First-principles data

When gaseous HfOF2⁻ (doublet, anion of: difluorooxohafnium) is calculated with ωB97X-D3(BJ), the q_Hirshfeld(Hf) is 0.33 e, the q_Hirshfeld(O) is -0.62 e, the Hirshfeld partial charge on each fluorine atom is -0.36 e, the unpaired spin population on hafnium from Hirshfeld analysis is 0.97, the unpaired spin population on oxygen from Hirshfeld analysis is 0.00 and the Hirshfeld spin density on each fluorine atom is 0.01.

When a freestanding (111) thin film (t = 0.62 nm) of cubic Cu (copper) (Fm-3m) (3 layers of atoms, upper face decorated with ordered chlorine adatoms (9 nm⁻²), J ∥ [10-1], T = 300 K, decomposed by projected weight in spheres around the atoms) is calculated with r²SCAN (remark: the adsorbed atoms are so close that they probably repel and overlap), the fraction of the ballistic conductance carried by the adsorbed Cl atoms is 17.0 %, the relative contribution of atomic layer 1 from the top to the ballistic conductance is 25.7 %, the relative contribution of atomic layer 2 from the top to the ballistic conductance is 27.4 % and the relative contribution of atomic layer 3 from the top to the ballistic conductance is 29.9 %.

When Y in place of Hf paired with a vacancy of O at the 180° domain wall on (010) in polar orthorhombic (Pca21) Hf0.5Zr0.5O2 (with the tetragonal pattern reversed and the polar layers in register, which is locally Pbca, cations ordered in planes that alternate along c, charge +1, defect at (0, 0, 0) and (-0.25, -0.25, -0.25) of the non-polar parent's cell, 3-fold O site, one defect per 53 Å² of wall) is calculated with HSE06 on r2SCAN+rVV10 geometries (remark: not checked against measurements; uncorrected for its images' field, which can attract the wall), the defect–domain-wall binding energy (positive = attractive) is -0.012 eV and the absolute domain-to-domain energy difference of the defect is 0.705 eV.

We ran DD-PBE0 on HSE06 geometries on Fe in an interstitial position (Feᵢ) in 4H-silicon carbide (P6₃mc) (4H polytype, charge +1, spin 3/2, about C3v symmetry, nucleus: Si with 4 C at 1.88 to 1.90 Å, 3.87 Å from the atom with the most spin, mean of 3 alike) (remark: the isotropic part lacks core polarization) and found that its A_iso(²⁹Si) is -6.03 MHz and its anisotropic ²⁹Si hyperfine constant b (A∥ = a + 2b) is -0.59 MHz.

When a Hf atom (in C6H18HfN3; bonded to 3 N, and to O and 2 Ru of the surface) of the adsorbed product of the step Hf(NMe2)4 → Hf(NMe2)3* + NMe2* on Ru(0001), with a quarter layer of O in hcp hollows (2×2) (coverage 0.99 per nm²) is calculated with PBEsol ΔSCF on r2SCAN+rVV10 geometries (remark: its lab check passed, but had no case like this; its calibration, in a metal, may not carry over; the product may have lower forms; less sure for a transition metal in a compound), the Hf 4f7/2 binding energy (referenced to the Fermi level, calibrated to one measured line) is 14.86 eV.

We ran PBEsol on HSE06 geometries on the model's 2 O atoms bonded to three Hf and one Si in the amorphous HfO2 in a stack of HfO₂/SiO₂ on (001) Si₀.₇₅Ge₀.₂₅ coherently strained to silicon (remark: atoms' shifts narrowly missed their lab check; one small model of the interface; the alloy is an ordered stand-in; includes this model's interface dipole) and found that its average oxygen 1s binding-energy shift without final-state effects, measured from the mean line position inside the amorphous SiO₂ on the channel's upper surface is 0.60 eV, its minimum initial-state O 1s core-level shift relative to the mean binding energy inside the amorphous SiO₂ on the top surface of the channel is 0.60 eV and its highest initial-state ΔE_B(O 1s) relative to the mean E_B inside the amorphous SiO₂ layer on the upper side of the channel is 0.60 eV.

We ran HSE06-D3(BJ)//r2SCAN+rVV10 on the reaction O-[C3H9Si]* + HfCp(OMe)3 → O-Hf(C5H5)(OMe)2* + [C3H9Si]OMe (HfCp(OMe)3 = (cyclopentadienyl)trimethoxohafnium) at a full inhibitor layer of (dimethylamino)trimethylsilane (bound by SiMe3(NMe2) + H* → SiC3H9* + C2H7N; 2.8 per nm²), less one molecule per cell, on a-SiO₂ slab with 4.1 surface OH per nm² (1.45 nm² surface unit cell) (remark: not checked against measurements; one patch of a glass that a learned potential made; the separated products may be too high; the slab has a lower form) and found that its ΔE_r for non-interacting reactants going to non-interacting products is -0.09 eV.

We ran transition-state theory on r2SCAN+rVV10 on the etch step (*N)2(*NH)Si(OH) + HF(g) + H2O(g) → (*N)2(*NH)SiF + H2O(g) + H2O(g) (HF replacing OH, with H2O as the proton's relay) on β-Si3N4(0001) with 6.0 NH2 and 6.0 NH per nm² (1.50 nm² cell) (remark: this method missed its lab check on barriers; a higher saddle may lie on the way) and found that its log10 k (k in s⁻¹, reaction from the adsorbed state, 25 °C) is -15.1, its log10 k (k in s⁻¹, reaction from the adsorbed state, 250 °C) is -3.8 and its log10 k (k in s⁻¹, reaction from the adsorbed state, 600 °C) is 2.2.